Computed values

HfN (Fm-3m, cubic), unsupported (111) film with a thickness of 1.69 nm, made, atomic layers: 13, termination: Hf on both faces / r²SCAN (remark: not checked against measurements; magnetic here, unlike the bulk, perhaps spuriously) / energy ΔE above the bulk crystal at T = 0 K with Hf metal as the reservoir for atoms in excess of stoichiometry 0.170 eV atom⁻¹ / surface energy per nominal area at 0 K (excess atoms referenced to Hf metal) 2.02 J m⁻²
ScAl (Pm-3m, cubic), unsupported (110) film with a thickness of 2.39 nm, made, 10-layer slab / r²SCAN (remark: not checked against measurements) / energy per atom relative to the bulk crystal at 0 K 0.137 eV atom⁻¹ / (E − E_bulk)/A at 0 K (A the nominal surface area) 1.36 J m⁻²
Re (P6_3/mmc, hexagonal), unsupported (0001) film with a thickness of 0.45 nm, made, 2-layer slab / PBEsol on rescaled r2SCAN geometries (remark: not checked against measurements) / energy per atom relative to the bulk crystal at 0 K 1.195 eV atom⁻¹ / (E − E_bulk)/A at 0 K (A the nominal surface area) 2.92 J m⁻²
TiAl (P4/mmm, tetragonal), free-standing [001] nanowire (d = 1.27 nm), hkl referred to the four-atom cell, 32 atoms/period (Al16Ti16) / r²SCAN (remark: not checked against measurements; magnetic here, unlike the bulk, perhaps spuriously) / energy per atom relative to the bulk crystal at 0 K 0.631 eV atom⁻¹ / (E − E_bulk)/A at 0 K (A the nominal surface area) 2.00 J m⁻²
NbSi2 (P6_222, hexagonal), unsupported (10-10) film with a thickness of 1.2 nm, made, 17 atomic planes thick, silicon outermost on each side, initially 0.66 Å from the silicon plane beneath / PBEsol on rescaled r2SCAN geometries (remark: not checked against measurements) / energy per atom relative to the bulk crystal at 0 K (excess atoms referenced to diamond-structure Si) 0.309 eV atom⁻¹ / nominal-area surface energy γ (0 K, excess atoms at the chemical potential of bulk Si in the diamond structure) 2.05 J m⁻²
Al3Hf (I4/mmm, tetragonal), free-standing [110] nanowire (d = 0.79 nm), D022, Al12Hf4 per repeat unit, i.e. 16 atoms / PBEsol on rescaled r2SCAN geometries (remark: not checked against measurements; run without spin, though it may be magnetic) / energy per atom relative to the bulk crystal at 0 K 1.009 eV atom⁻¹ / (E − E_bulk)/A at 0 K (A the nominal surface area) 1.88 J m⁻²
PdSi (Pnma, orthorhombic), unsupported (010) film with a thickness of 0.86 nm, made, 5-layer slab / RPBE on rescaled r2SCAN geometries (remark: not checked against measurements) / energy per atom relative to the bulk crystal at 0 K 0.250 eV atom⁻¹ / (E − E_bulk)/A at 0 K (A the nominal surface area) 1.14 J m⁻²
ZrSi2 (Cmcm, orthorhombic), free-standing [100] nanowire (d = 0.42 nm), modeled as a periodic ZrSi2 cell of 3 atoms / RPBE on rescaled r2SCAN geometries (remark: not checked against measurements) / energy per atom relative to the bulk crystal at 0 K 1.954 eV atom⁻¹ / (E − E_bulk)/A at 0 K (A the nominal surface area) 1.92 J m⁻²
Pt2Al3 (P-3m1), free-standing 0.76 nm diameter [2-1-10] nanowire, 12 atoms per repeat, as Al7Pt5 / r²SCAN (remark: not checked against measurements) / energy ΔE above the bulk crystal at T = 0 K with Pt metal as the reservoir for atoms in excess of stoichiometry 1.040 eV atom⁻¹ / surface energy per nominal area at 0 K (excess atoms referenced to Pt metal) 1.99 J m⁻²
Ru2Si (Pnma, orthorhombic), free-standing [001] nanowire (d = 0.58 nm), modeled as a periodic Ru10Si5 cell of 15 atoms / r²SCAN (remark: not checked against measurements; partly reconstructed from the ideal cut; magnetic here, unlike the bulk, perhaps spuriously) / energy per atom relative to the bulk crystal at 0 K 1.460 eV atom⁻¹ / (E − E_bulk)/A at 0 K (A the nominal surface area) 2.60 J m⁻²
Ta2Si (I4/mcm, tetragonal), free-standing [110] nanowire (d = 0.84 nm), modeled as a periodic Ta20Si10 cell of 30 atoms / r²SCAN (remark: not checked against measurements; partly reconstructed from the ideal cut; magnetic here, unlike the bulk, perhaps spuriously) / energy per atom relative to the bulk crystal at 0 K 1.376 eV atom⁻¹ / (E − E_bulk)/A at 0 K (A the nominal surface area) 2.88 J m⁻²
Pd2Al3 (P-3m1), free-standing 1.9 nm thick (10-10) film, 16 atomic layers, both faces Al-terminated / PBEsol on rescaled r2SCAN geometries (remark: not checked against measurements) / energy ΔE above the bulk crystal at T = 0 K with Al metal as the reservoir for atoms in excess of stoichiometry 0.155 eV atom⁻¹ / surface energy per nominal area at 0 K (excess atoms referenced to Al metal) 1.49 J m⁻²
HfSi2 (Cmcm), free-standing 0.41 nm diameter [001] nanowire, 3 atoms per repeat, as HfSi2 / PBEsol on rescaled r2SCAN geometries (remark: not checked against measurements) / energy per atom relative to the bulk crystal at 0 K 2.406 eV atom⁻¹ / (E − E_bulk)/A at 0 K (A the nominal surface area) 2.48 J m⁻²
Cu2Al3 (P-3m1, trigonal), unsupported (11-20) film with a thickness of 0.2 nm, made, number of atomic layers N = 1 / PBEsol on rescaled r2SCAN geometries (remark: not checked against measurements) / energy per atom relative to the bulk crystal at 0 K 1.092 eV atom⁻¹ / (E − E_bulk)/A at 0 K (A the nominal surface area) 1.24 J m⁻²